DFT results

compound	symmetry	system	method	remark	result	experiment
SiGe15	P3m1	-	LDA	-	computed minimum direct band gap 0.184 eV	-
ZrTa8AlC6	P-6m2, no. 187	-0.8% equibiaxial strain in (0001)	PBEsol	-	density of states N(E) averaged over approximately EF ± 0.4 eV 0.379 states/eV per atom; strain energy 2.823 meV atom⁻¹; mean biaxial stress (tension positive) -4.343 GPa	-
high quartz (silicon dioxide)	-	+3% equibiaxial strain in (10-10)	PBE	doubtful	strain energy 15.81 meV atom⁻¹	-
wurtzite aluminum nitride	-	-	PBEsol	-	elastic stiffness coefficient c33 355.6 GPa; elastic stiffness coefficient c44 111.7 GPa; ν_VRH 0.253; empirically estimated Vickers hardness 18.09 GPa; longitudinal wave speed cL in a polycrystal 10.55 km/s; isotropic aggregate VS 6.068 km/s	C33 389 GPa (wurtzite, 298 K), C44 125 GPa (wurtzite, 298 K), Poisson's ratio 0.238 (ceramic), Knoop hardness 1200 kgf/mm² (wurtzite, 300 K), longitudinal speed of sound 11.27 km/s, transverse speed of sound 6.27 km/s (ceramic, hot pressed, 1% porosity)